- amorphous InGaZnO$_{4}$ with a low mass density of 5.24 g cm⁻³, O atom (bonded to 3 In and 1 Zn; 4.00 Å from the defect) at interstitial H (charge -1; as a hydroxyl; nearest metals In at 2.6 Å, In at 2.6 Å, Ga at 2.7 Å, Ga at 2.8 Å and In at 2.8 Å): HSE06 on r2SCAN geometries (remark: such values missed their lab check; a learned potential made the glass; metals trap two of the electrons, and in HSE06 such forms are almost never as stable as charge +1) C_Q(¹⁷O) -2.86 MHz